Computed values

## Ca2Mo3O8 (P-1, #2)
r2SCAN+U shifted to the HSE06 gap results
theoretical absorption threshold measured from the band-gap energy: 0.27 eV
E_onset (direct absorption, α = 10/μm): 3.89 eV
α at 589 nm (direct transitions only): 4.7 per μm
ideal solar cell efficiency for a 0.5 μm thick absorber with direct absorption only: 21.1 %

## BaGa2Te4 (P4/nbm, #125)
r2SCAN+rVV10 shifted to the HSE06 gap results
theoretical absorption threshold measured from the band-gap energy: 1.17 eV
E_onset (direct absorption, α = 10/μm): 2.52 eV
α at 589 nm (direct transitions only): 0.27 per μm
ideal solar cell efficiency for a 0.5 μm thick absorber with direct absorption only: 8.4 %